Simulation summary

alpha-Al2O3, pair made of Ge replacing Al and Ca replacing Al, charge +2, spin 1, about C1 symmetry, nucleus: O with 4 Al at 1.88 to 2.15 Å and 1 O at 2.13 Å, 7.14 Å from the atom with the most spin; HSE; smallest-magnitude principal value of the ¹⁷O hyperfine tensor: 10.6 MHz; principal component of A(¹⁷O) with the second-largest magnitude: 10.7 MHz; principal component of A(¹⁷O) with the largest absolute value: -109 MHz; core-polarisation term of the isotropic ¹⁷O HFCC: 33.4 MHz
monoclinic HfO2 (space group P21/c), Ba on Hf's site next to Ti on Hf's site, charge -1, spin 1/2, about C1 symmetry, nucleus: O with 3 Hf at 2.05 to 2.11 Å, 2.59 Å from the atom with the most spin; HSE (remark: this charge is never the stable one); smallest-magnitude principal value of the ¹⁷O hyperfine tensor: -3.52 MHz; principal component of A(¹⁷O) with the second-largest magnitude: -3.69 MHz; principal component of A(¹⁷O) with the largest absolute value: -18.4 MHz; core-polarisation term of the isotropic ¹⁷O HFCC: 3.88 MHz